Calculated properties

HISS gives Ga6Se5S (P3m1) (at 1.5 GPa) a calculated direct gap E_g,dir of 2.263 eV.

HSE06 predicts that ordered SnZnS0.5Se1.5 (R3m) has a calculated direct gap E_g,dir of 1.303 eV.

HSE06 predicts that Al2Bi2BaO7 (R32) (-0.75% biaxial strain in the (0001) plane) has a calculated direct gap E_g,dir of 4.782 eV, a ΔE vs. the undeformed cell of 0.902 meV per atom and a mean biaxial stress (tension positive) of -1.090 GPa.

PBE0 gives TiSiO4 (F-43m) (+3% biaxial strain in the (001) plane) a calculated direct gap E_g,dir of 6.460 eV.

r²SCAN+SOC predicts that AcAgPH (P4/nmm) (+1.2% shear strain between [100] and [001]) has a calculated direct gap E_g,dir of 0.335 eV.

PBEsol+D3 predicts that AlZnAsSe (R3m) (-1% biaxial strain in the (0001) plane) has a calculated direct gap E_g,dir of 1.453 eV.

vdW-DF3-opt2 gives orthorhombic NbKO3 a calculated direct gap E_g,dir of 2.795 eV.

TPSSh gives Hg4PbS4Se (R3m) a calculated direct gap E_g,dir of 0.673 eV.

GW (G0W0 from HSE06) gives InKC2O6 (R-3) (+0.8% biaxial strain in the (0001) plane) a calculated direct gap E_g,dir of 7.733 eV.

DD-PBE0 gives KAsF6 (R-3) (remark: doubtful: the cell may not be fully relaxed) a calculated direct gap E_g,dir of 12.38 eV.

HSEsol gives CaSrNI (P-6m2) a calculated direct gap E_g,dir of 3.077 eV.

optPBE-vdW predicts that ordered NaMgAs0.5Sb0.5 (P4mm) has a calculated direct gap E_g,dir of 0.769 eV.

HSE06 gives ordered Mg0.25Cd0.25Zn0.5O (I-4m2) (+3% biaxial strain in the (001) plane) a calculated direct gap E_g,dir of 3.362 eV.

HISS predicts that TiSrO3 (P21/m) (-1.5% uniaxial strain along [001]) has a calculated direct gap E_g,dir of 6.745 eV. In the lab, unstrained TiSrO3 (cubic perovskite, Pm-3m) shows a smallest direct gap of 3.75 eV (Γ-Γ).

DSH gives RuO4 (I-42m) (at 6 GPa) a calculated direct gap E_g,dir of 4.727 eV.

r2SCAN gives Al2GeO5 (Cmcm) a calculated direct gap E_g,dir of 4.879 eV.

PBEsol gives Al5GaP3Sb3 (Pmm2) (remark: doubtful: the gap is so narrow that the bands may be crossed or inverted) a calculated direct gap E_g,dir of 0.070 eV.

HSE06 gives Ag2CdGeSeTe3 (Cm) (-1% uniaxial strain along [100]) a calculated direct gap E_g,dir of 0.560 eV, a ΔE vs. the undeformed cell of 0.429 meV per atom and a uniaxial stress σ (positive in tension) of -0.433 GPa.

HSE06 gives hexagonal GeSb4Te7 (P-3m1) (+2.4% uniaxial strain along [1-100]) a calculated direct gap E_g,dir of 0.394 eV.

HSE06 gives ordered Rb0.5K0.5HCl2 (I422) a calculated direct gap E_g,dir of 6.780 eV.

HSE06 gives cubic diamond (C) (+3.38% shear strain between [001] and [110]) a calculated direct gap E_g,dir of 6.455 eV, a ΔE vs. the undeformed cell of 12.09 meV per atom and a shearing stress of 20.56 GPa. In experiments on unstrained C (diamond, Fd-3m), the smallest direct gap is 7.4 eV (single crystal, 300 K, type IIa, optical).

rSCAN predicts that Li2SrGeS4 (I-42m) has a calculated direct gap E_g,dir of 2.544 eV. Experimentally, Li2SrGeS4 (I-42m) has a band gap of 3.75 eV (tetragonal).

HSE06 gives Sn4AsI5 (C2/m) a calculated direct gap E_g,dir of 0.692 eV.

LDA gives CdPbSeTe (P3m1) (at 3 GPa) (remark: doubtful: the gap is so narrow that the bands may be crossed or inverted) a calculated direct gap E_g,dir of 0.301 eV.